Simulation summary

Within DFT-r2SCAN, Pd15AgBi4 in P4/mmm, tetragonal is found to have a L* value of 85, an a* value of 0.00, a b* value of 2 and a CIELAB chroma of 2.
Within DFT-r2SCAN, NbRu4Al3 in Pmmm, orthorhombic (remark: metallic, and in good metals electrons carry most of the heat) is found to have an electron thermal conductivity ke at 300 K (WF law) of 58 W/mK, a B/G of 1.96, a longitudinal sound velocity of 6.68 km/s, a shear sound velocity of 3.68 km/s, a Debye sound velocity vD of 4.10 km/s, a θ_Debye of 508 K and a κL,min of 1.3 W/mK.
RbTl2PuCl6 in P21/c was studied in r²SCAN+U, where its nearest-neighbour bond length d(Pu–Cl) equals 2.73 angstrom, its nearest-neighbour bond length d(Tl–Cl) equals 3.13 angstrom and its nearest-neighbour bond length d(Rb–Cl) equals 3.22 angstrom.
FeAsO2Cl in P2_1/m, monoclinic was studied in r²SCAN+U, where its conduction-band effective mass 7° off the bc-plane normal equals 7.0 mₑ, its electron effective mass at 7° from the c axis equals 21 mₑ and its me*[010] equals 23 mₑ.